First-principles data

r2SCAN meta-GGA run on 4H polytype of SiC (P6₃mc) with nitrogen substituted for 2.08% of its silicon atoms (1.0×10²¹ dopants per cm³), periodic supercell, dopant charge state q = 0, h site next to 4 C, undoped r2SCAN cell parameters, site point group 3m, SOC not included (remark: not checked against measurements; another form is close in energy, and other methods may prefer it) finished: theoretical mean energy of the majority-spin N p level in the gap (above the valence band edge) = 1.01 eV, theoretical bottom of the majority-spin N p level in the gap (above the valence band edge) = 1.00 eV, theoretical top of the majority-spin N p level in the gap (above the valence band edge) = 1.02 eV, filling of the majority-spin N p level in the gap = 100 %, share on N of the majority-spin N p level in the gap = 35 %
LAK on r2SCAN geometries run on P63mc 4H-SiC with 1.56% substitution of Si by N (7.6×10²⁰ cm⁻³), periodically repeated neutral dopants, k site coordinated by 4 C, r2SCAN lattice constants of the pristine host, site symmetry m, no SOC (remark: not checked against measurements; another form is close in energy, and other methods may prefer it; the valence band edge is ill-defined) finished: theoretical mean energy of the majority-spin N p level in the gap (above the valence band edge) = 1.05 eV, theoretical bottom of the majority-spin N p level in the gap (above the valence band edge) = 0.92 eV, theoretical top of the majority-spin N p level in the gap (above the valence band edge) = 1.11 eV, filling of the majority-spin N p level in the gap = 100 %, share on N of the majority-spin N p level in the gap = 35 %